V_O–2F complex near the interface of a-SiO2 on a-InGaZnO4 (in the amorphous InGaZnO4, 2.2 Å away from interface 1) was studied in DFT-HSE06 (remark: one site in one model; shallow levels aren't counted), where its stable charge state across the a-InGaZnO4 band gap equals 0.00 e.